## LiSrP [Pnma]
r2SCAN results
formation enthalpy: -1.15 eV/atom

## ScSn2SbS6 [P21/c]
HSE06+D3 results
formation enthalpy: -0.89 eV/atom

## Na4MgWO6 [P-1]
r2SCAN+rVV10 results
formation enthalpy: -2.34 eV/atom

## anatase HfO2
r2SCAN results
formation enthalpy: -3.77 eV/atom
observed: HfO2 (monoclinic, P21/c): formation enthalpy = -1144.7 kJ/mol (298 K)

## YNb3O6 [P6322]
r2SCAN results
formation enthalpy: -2.99 eV/atom

## Ga3AlO6 [C2/m]
r2SCAN results
formation enthalpy: -2.39 eV/atom

## NiSnSb2S6 [P21]
r2SCAN+rVV10 results
formation enthalpy: -0.41 eV/atom

## CoIr2S5 [C2/c]
r2SCAN+rVV10 results
formation enthalpy: -0.43 eV/atom